Computed values

Calculations on RbBF4 (I41/amd, tetragonal) (gap: HSE06, wavelength: 280, thickness: 500) with r2SCAN with independent particles and HSE06's gap, at 280 nm yield a refractive index at 280 nm (for photon energies below the direct gap) of 1.38 and a birefringence Δn at 280 nm for a photon energy below the direct gap of 0.000.